HSE06 on r²SCAN geometries gives an O atom (bonded to 3 In and 1 Zn; 3.59 Å from the defect) at an O vacancy holding one H (charge -1; as H on metal; the missing O was bonded to 1 In and 3 Zn; nearest metals Zn at 2.0 Å, Zn at 2.1 Å, Zn at 2.4 Å, In at 2.5 Å and Zn at 3.1 Å) in amorphous indium zinc oxide with an atomic In:Zn ratio of 1:3 (remark: such values missed their lab check; a learned potential made the glass; it may ionize in a larger cell; metals trap two of the electrons, and in HSE06 such forms are almost never as stable as charge +1; includes a lasting rearrangement of the glass) a ¹⁷O quadrupolar coupling constant C_Q of 3.05 MHz. LAK on r²SCAN geometries gives an O atom (bonded to 4 In; 2.87 Å from the defect) at an O vacancy (charge 0; the missing O was bonded to 4 In; nearest metals In at 1.8 Å, In at 2.2 Å, In at 2.3 Å, In at 2.4 Å and Ga at 3.6 Å) in amorphous In-Ga oxide (In:Ga = 3:1) (remark: such values missed their lab check; a learned potential made the glass) a ¹⁷O quadrupolar coupling constant C_Q of 2.72 MHz.